Computed values

Compound, Space group, Method, Result
RhWO5, Pmma, PBEsol+DMFT, largest screened d-shell local moment in the paramagnetic phase 0.153 μB; largest instantaneous d-electron local moment 1.294 μB; quasiparticle mass enhancement 1.124
Fe5Sb4, Imm2, PBEsol+DMFT, largest screened d-shell local moment in the paramagnetic phase 2.063 μB; largest instantaneous d-electron local moment 2.453 μB